formula	symmetry	system	functional	remark	result	expt.
Mg3Te2S	Cc, #9	P = 1.5 GPa	r2SCAN+D3(BJ)-ATM	-	mean electronic dielectric constant ε∞ 4.722; static refractive index n(0) averaged over directions 2.173	-
AgAl3P2Te2	P-4m2, #115	-	DFT (PBEsol)	doubtful	mean electronic dielectric constant ε∞ 9.060; average lattice thermal conductivity at 300 K 3.063 W/mK; phonon thermal conductivity κph in the plane normal to c at 300 K 4.117 W/mK; c-axis component of the lattice thermal conductivity tensor at 300 K 0.955 W/mK; average κL at 300 K (isotopically pure) 3.086 W/mK; static refractive index n(0) averaged over directions 3.010	-
CaCdH2O2F2	Pm, #6	-	r2SCAN+D3(BJ)	-	mean electronic dielectric constant ε∞ 2.582; static refractive index n(0) averaged over directions 1.607	-
Swarts reagent	Cmcm, #63	-	r2SCAN meta-GGA	-	mean electronic dielectric constant ε∞ 3.065; static refractive index n(0) averaged over directions 1.751	SbF3 (Ama2): refractive index 1.667 (at 589 nm, greatest principal value)
CsNa2SbSeS3	Cm, #8	-	r2SCAN meta-GGA	-	mean electronic dielectric constant ε∞ 3.715; static refractive index n(0) averaged over directions 1.927	-
BaMgBiF	P4/nmm, #129	biaxially strained by +1% in the (001) plane	DFT (PBEsol)	doubtful	mean electronic dielectric constant ε∞ 8.408; static refractive index n(0) averaged over directions 2.900	-
Zn3SeS2	Cc	-	DFT (PBEsol)	-	mean electronic dielectric constant ε∞ 6.524; static refractive index n(0) averaged over directions 2.554	-
Cs3NaSe	Pm-3m, #221	-	SOGGA	doubtful	mean electronic dielectric constant ε∞ 8.387; static refractive index n(0) averaged over directions 2.896	-